A Si dangling bond (backed by three Si, a centre of the Pb family) near the interface of SiO2/Si(001) (model 2) (1.1 Å into the Si from interface 1, total charge 0, reaction: Si-H → H in one of that atom's back bonds) was studied in RPBE + transition-state theory with a kT/h prefactor (remark: one path at one site in one model; the same calculation in HSE06 missed its lab check), where its order of magnitude, log10(k/s⁻¹), of the forward rate with zero-point vibrational energy correction at 125 °C equals -6.5 and its order of magnitude, log10(k/s⁻¹), of the forward rate with zero-point vibrational energy correction at 400 °C equals 1.7. a Si DB backed by three O atoms near the Si0.75Ge0.25(001)/SiO2 interface, Si0.75Ge0.25 strained to Si (3.6 Å into the amorphous SiO2 from interface 2, total charge 0, reaction: Si• + HF → Si-F + H) was studied in r2SCAN+rVV10 + transition-state theory with a kT/h prefactor (remark: one path at one site in one model; the released atom ends up bonded, not free; not checked against measurements), where its order of magnitude, log10(k/s⁻¹), of the forward rate with zero-point vibrational energy correction at 125 °C equals 2.4 and its order of magnitude, log10(k/s⁻¹), of the forward rate with zero-point vibrational energy correction at 400 °C equals 6.9. Si DB with Si_2O backbonding near the interface of HfO2/SiO2/Si(001) (0.6 Å into the Si from interface 1, the upper (001) face of Si against SiO2, total charge 0, reaction: Si• + HF → Si-F + H) was studied in LC-ωPBE + transition-state theory with a kT/h prefactor (remark: one path at one site in one model; the molecule starts bonded to another atom; the released atom ends up bonded, not free; not checked against measurements), where its order of magnitude, log10(k/s⁻¹), of the forward rate with zero-point vibrational energy correction at 125 °C equals -11.5 and its order of magnitude, log10(k/s⁻¹), of the forward rate with zero-point vibrational energy correction at 400 °C equals -1.3. a regular Si-O bond near the interface of nitrided SiO2 on 4H-SiC(11-20) (0.7 Å into the amorphous SiO2 from interface 1, total charge 0, reaction: Si-O + H2O → Si-OH + H-O) was studied in r2SCAN + transition-state theory with a kT/h prefactor (remark: one path at one site in one model; may include a change elsewhere in the stack; not checked against measurements), where its order of magnitude, log10(k/s⁻¹), of the forward rate with zero-point vibrational energy correction at 125 °C equals -1.1, its order of magnitude, log10(k/s⁻¹), of the forward rate with zero-point vibrational energy correction at 400 °C equals 4.8, its log10 of the backward rate constant in s⁻¹, including ZPE correction, at 125 °C equals 10.8 and its log10 of the backward rate constant in s⁻¹, including ZPE correction, at 400 °C equals 11.9. V_O defect in the interface region of a-Al2O3 on a-InGaZn4O7 (6.4 Å into the amorphous InGaZn4O7 from interface 1, total charge +2, reaction: H in the O vacancy + H on a nearby anion → the vacancy + H2) was studied in HISS + transition-state theory with a kT/h prefactor (remark: one path at one site in one model; not checked against measurements), where its order of magnitude, log10(k/s⁻¹), of the forward rate with zero-point vibrational energy correction at 125 °C equals -2.5 and its order of magnitude, log10(k/s⁻¹), of the forward rate with zero-point vibrational energy correction at 400 °C equals 4.1. Within HISS + transition-state theory with a kT/h prefactor, an O vacancy near the interface of amorphous HfO2 on amorphous InGaZnO4 (0.7 Å into the amorphous HfO2 from interface 2, total charge +1, reaction: H in the O vacancy → the vacancy + H on a nearby anion) (remark: one path at one site in one model; not checked against measurements) is found to have an order of magnitude, log10(k/s⁻¹), of the forward rate with zero-point vibrational energy correction at 125 °C of -12.8, an order of magnitude, log10(k/s⁻¹), of the forward rate with zero-point vibrational energy correction at 400 °C of -2.1, a log10 of the backward rate constant in s⁻¹, including ZPE correction, at 125 °C of 7.9 and a log10 of the backward rate constant in s⁻¹, including ZPE correction, at 400 °C of 10.2. Within r2SCAN + transition-state theory with a kT/h prefactor, an O vacancy near the interface of amorphous Al2O3 on amorphous In3GaZn2O8 (1.4 Å into the amorphous Al2O3 from interface 2, total charge +2, reaction: H in the O vacancy + H on a nearby anion → the vacancy + H2) (remark: one path at one site in one model; the reactants have a lower arrangement; not checked against measurements) is found to have an order of magnitude, log10(k/s⁻¹), of the forward rate with zero-point vibrational energy correction at 125 °C of -0.9 and an order of magnitude, log10(k/s⁻¹), of the forward rate with zero-point vibrational energy correction at 400 °C of 5.0. three-coordinated Si bonded to one Ge, one O and one Si near the interface of HfO2/SiO2 on Si0.75Ge0.25(001) biaxially strained to Si (0.6 Å into the Si0.75Ge0.25 from interface 1, the upper (001) face of Si0.75Ge0.25 against SiO2, total charge 0, reaction: Si-H + H2O → Si-OH + H2) was studied in HISS + transition-state theory with a kT/h prefactor (remark: one path at one site in one model; the molecule starts bonded to another atom; not checked against measurements), where its order of magnitude, log10(k/s⁻¹), of the forward rate with zero-point vibrational energy correction at 125 °C equals -32.4 and its order of magnitude, log10(k/s⁻¹), of the forward rate with zero-point vibrational energy correction at 400 °C equals -13.7. an O vacancy near the interface of amorphous SiO2 on amorphous InGaZnO4 (model 2) (0.5 Å into the amorphous InGaZnO4 from interface 2, total charge 0, reaction: among the atoms of the O vacancy + H2, a step that breaks In-Si, Zn-O and H-H and forms In-O, In-O, In-O, In-H, Zn-O, Zn-O and Si-H) was studied in HSE06 + transition-state theory with a kT/h prefactor (remark: one path at one site in one model; a more direct path may be much lower; not checked against measurements), where its order of magnitude, log10(k/s⁻¹), of the forward rate with zero-point vibrational energy correction at 125 °C equals -2.0, its order of magnitude, log10(k/s⁻¹), of the forward rate with zero-point vibrational energy correction at 400 °C equals 4.3, its log10 of the backward rate constant in s⁻¹, including ZPE correction, at 125 °C equals -13.5 and its log10 of the backward rate constant in s⁻¹, including ZPE correction, at 400 °C equals -2.5. Within r2SCAN + transition-state theory with a kT/h prefactor, a regular Si-O bond near the interface of amorphous HfO2 on amorphous SiO2 (1.3 Å into the amorphous SiO2 from interface 1, total charge 0, reaction: Si-O + H2 → Si-H + H-O) (remark: one path at one site in one model; not checked against measurements) is found to have an order of magnitude, log10(k/s⁻¹), of the forward rate with zero-point vibrational energy correction at 125 °C of -38.4 and an order of magnitude, log10(k/s⁻¹), of the forward rate with zero-point vibrational energy correction at 400 °C of -17.2. an undercoordinated In with one dangling bond, two bonds to As and one to O near the interface of HfO2-capped, In-terminated InAs(001) (0.3 Å into the InAs from interface 1, the upper cation-terminated (001) face of InAs against HfO2, total charge 0, reaction: In-H → bare In + H in a nearby bond) was studied in HISS + transition-state theory with a kT/h prefactor (remark: one path at one site in one model; the bonds that change differ from those named; not checked against measurements), where its order of magnitude, log10(k/s⁻¹), of the forward rate with zero-point vibrational energy correction at 125 °C equals -7.5, its order of magnitude, log10(k/s⁻¹), of the forward rate with zero-point vibrational energy correction at 400 °C equals 1.1, its log10 of the backward rate constant in s⁻¹, including ZPE correction, at 125 °C equals 10.1 and its log10 of the backward rate constant in s⁻¹, including ZPE correction, at 400 °C equals 11.5. a regular O atom near the interface of amorphous HfO2 on amorphous InGa3Zn2O8 (4.0 Å into the amorphous InGa3Zn2O8 from interface 2, total charge +1, reaction: O-H → H on another O, sought towards the channel's middle) was studied in HISS + transition-state theory with a kT/h prefactor (remark: one path at one site in one model; not checked against measurements), where its order of magnitude, log10(k/s⁻¹), of the forward rate with zero-point vibrational energy correction at 125 °C equals -2.7 and its order of magnitude, log10(k/s⁻¹), of the forward rate with zero-point vibrational energy correction at 400 °C equals 3.9. a near-interface Si dangling bond with three Si back-bonds at Si2N2O/Si(001) (1.0 Å into the Si from interface 2, total charge 0, reaction: Si• + HF → Si-F + H) was studied in r2SCAN+rVV10 + transition-state theory with a kT/h prefactor (remark: one path at one site in one model; a route with other bond changes is lower; the released atom ends up bonded, not free; not checked against measurements), where its order of magnitude, log10(k/s⁻¹), of the forward rate with zero-point vibrational energy correction at 125 °C equals 1.9, its order of magnitude, log10(k/s⁻¹), of the forward rate with zero-point vibrational energy correction at 400 °C equals 6.6, its log10 of the backward rate constant in s⁻¹, including ZPE correction, at 125 °C equals -6.3 and its log10 of the backward rate constant in s⁻¹, including ZPE correction, at 400 °C equals 1.8. Within r2SCAN + transition-state theory with a kT/h prefactor, a regular Hf-O bond near the interface of orthorhombic Hf0.5Zr0.5O2(100) on amorphous SiO2 (0.2 Å into the orthorhombic Hf0.5Zr0.5O2 from interface 1, total charge 0, reaction: Hf-O + H2 → Hf-H + H-O) (remark: one path at one site in one model; not checked against measurements) is found to have an order of magnitude, log10(k/s⁻¹), of the forward rate with zero-point vibrational energy correction at 125 °C of -19.3, an order of magnitude, log10(k/s⁻¹), of the forward rate with zero-point vibrational energy correction at 400 °C of -5.9, a log10 of the backward rate constant in s⁻¹, including ZPE correction, at 125 °C of -10.5 and a log10 of the backward rate constant in s⁻¹, including ZPE correction, at 400 °C of -0.7. a Si dangling bond (backed by one Ge, one O and one Si) near the interface of SiO2 on Si0.5Ge0.5(001) strained to Si (0.7 Å into the Si0.5Ge0.5 from interface 2, total charge 0, reaction: Si-H → bare Si + H in a nearby bond) was studied in HSE06 + transition-state theory with a kT/h prefactor (remark: one path at one site in one model; this method missed its lab check), where its order of magnitude, log10(k/s⁻¹), of the forward rate with zero-point vibrational energy correction at 125 °C equals -23.4, its order of magnitude, log10(k/s⁻¹), of the forward rate with zero-point vibrational energy correction at 400 °C equals -8.3, its log10 of the backward rate constant in s⁻¹, including ZPE correction, at 125 °C equals 3.9 and its log10 of the backward rate constant in s⁻¹, including ZPE correction, at 400 °C equals 7.8. an N DB with two Si back bonds near the Si3N4/(001) Si interface (1.6 Å into the amorphous Si3N4 from interface 2, total charge +1, reaction: N-H → bare N + H in a nearby bond) was studied in HSE06 + transition-state theory with a kT/h prefactor (remark: one path at one site in one model; a carrier stays in the bands, so the reacting atoms have another charge; not checked against measurements), where its order of magnitude, log10(k/s⁻¹), of the forward rate with zero-point vibrational energy correction at 125 °C equals -26.3 and its order of magnitude, log10(k/s⁻¹), of the forward rate with zero-point vibrational energy correction at 400 °C equals -10.0. Within r2SCAN + transition-state theory with a kT/h prefactor, normal O site near the interface of an amorphous Al2O3 film on amorphous InGaZnO4 (5.1 Å into the amorphous Al2O3 from interface 1, total charge +1, reaction: O-H → H on another O, sought towards the channel's middle) (remark: one path at one site in one model; not checked against measurements) is found to have an order of magnitude, log10(k/s⁻¹), of the forward rate with zero-point vibrational energy correction at 125 °C of 7.4, an order of magnitude, log10(k/s⁻¹), of the forward rate with zero-point vibrational energy correction at 400 °C of 9.9, a log10 of the backward rate constant in s⁻¹, including ZPE correction, at 125 °C of 4.6 and a log10 of the backward rate constant in s⁻¹, including ZPE correction, at 400 °C of 8.2. Within r2SCAN + transition-state theory with a kT/h prefactor, a Si dangling bond (backed by three Si, a centre of the Pb family) near the interface of Si4O5N2 on Si(001) (0.9 Å into the Si from interface 1, total charge 0, reaction: Si-H + HF → Si-F + H2) (remark: one path at one site in one model; the reactants have a lower arrangement; not checked against measurements) is found to have an order of magnitude, log10(k/s⁻¹), of the forward rate with zero-point vibrational energy correction at 125 °C of -2.8 and an order of magnitude, log10(k/s⁻¹), of the forward rate with zero-point vibrational energy correction at 400 °C of 3.9. Within r2SCAN + transition-state theory with a kT/h prefactor, an N dangling bond (backed by three Ga) near the interface of Al2O3 on GaN(0001) (1.1 Å into the GaN from interface 2, the N face, (000-1), of GaN against Al2O3, total charge 0, reaction: N-H + H′2 → N-H′ + HH′) (remark: one path at one site in one model; not checked against measurements) is found to have an order of magnitude, log10(k/s⁻¹), of the forward rate with zero-point vibrational energy correction at 125 °C of -9.4, an order of magnitude, log10(k/s⁻¹), of the forward rate with zero-point vibrational energy correction at 400 °C of -0.1, a log10 of the backward rate constant in s⁻¹, including ZPE correction, at 125 °C of -9.4 and a log10 of the backward rate constant in s⁻¹, including ZPE correction, at 400 °C of -0.1. Within HISS + transition-state theory with a kT/h prefactor, an N dangling bond (backed by three Ga) near the interface of Si3N4 on the polar faces of GaN (0.8 Å into the GaN from interface 2, the N face, (000-1), of GaN against Si3N4, total charge 0, reaction: N-H + H′2 → N-H′ + HH′) (remark: one path at one site in one model; more than one step, with one saddle converged; not checked against measurements) is found to have an order of magnitude, log10(k/s⁻¹), of the forward rate with zero-point vibrational energy correction at 125 °C of -12.9, an order of magnitude, log10(k/s⁻¹), of the forward rate with zero-point vibrational energy correction at 400 °C of -2.1, a log10 of the backward rate constant in s⁻¹, including ZPE correction, at 125 °C of -12.9 and a log10 of the backward rate constant in s⁻¹, including ZPE correction, at 400 °C of -2.1. an O vacancy near the interface of amorphous Al2O3 on amorphous InGa3Zn2O8 (0.4 Å into the amorphous Al2O3 from interface 2, total charge +1, reaction: H in the O vacancy → the vacancy + H on a nearby anion) was studied in HSE06 + transition-state theory with a kT/h prefactor (remark: one path at one site in one model; not checked against measurements), where its order of magnitude, log10(k/s⁻¹), of the forward rate with zero-point vibrational energy correction at 125 °C equals -8.6 and its order of magnitude, log10(k/s⁻¹), of the forward rate with zero-point vibrational energy correction at 400 °C equals 0.4. Within r2SCAN+rVV10 + transition-state theory with a kT/h prefactor, a regular Zr-O bond near the interface of amorphous ZrO2 on amorphous SiO2 (2.1 Å into the amorphous ZrO2 from interface 1, total charge 0, reaction: Zr-O + H2 → Zr-H + H-O) (remark: one path at one site in one model; not checked against measurements) is found to have an order of magnitude, log10(k/s⁻¹), of the forward rate with zero-point vibrational energy correction at 125 °C of -16.5, an order of magnitude, log10(k/s⁻¹), of the forward rate with zero-point vibrational energy correction at 400 °C of -4.2, a log10 of the backward rate constant in s⁻¹, including ZPE correction, at 125 °C of 10.3 and a log10 of the backward rate constant in s⁻¹, including ZPE correction, at 400 °C of 11.6. Within HSE06 + transition-state theory with a kT/h prefactor, normal O site near the interface of an amorphous HfO2 film on amorphous InGaZn4O7 (1.8 Å into the amorphous HfO2 from interface 1, total charge +1, reaction: O-H → H on another O, sought towards the channel's middle) (remark: one path at one site in one model; not checked against measurements) is found to have an order of magnitude, log10(k/s⁻¹), of the forward rate with zero-point vibrational energy correction at 125 °C of 9.1, an order of magnitude, log10(k/s⁻¹), of the forward rate with zero-point vibrational energy correction at 400 °C of 10.9, a log10 of the backward rate constant in s⁻¹, including ZPE correction, at 125 °C of 8.6 and a log10 of the backward rate constant in s⁻¹, including ZPE correction, at 400 °C of 10.6. Within HISS + transition-state theory with a kT/h prefactor, an interfacial Ge dangling bond (Si₂Ge back-bonds) at SiO2 on unstrained Si0.25Ge0.75(001) (0.9 Å into the Si0.25Ge0.75 from interface 1, total charge 0, reaction: Ge-H → bare Ge + H in a nearby bond) (remark: one path at one site in one model; the same calculation in HSE06 missed its lab check) is found to have an order of magnitude, log10(k/s⁻¹), of the forward rate with zero-point vibrational energy correction at 125 °C of -18.1 and an order of magnitude, log10(k/s⁻¹), of the forward rate with zero-point vibrational energy correction at 400 °C of -5.2.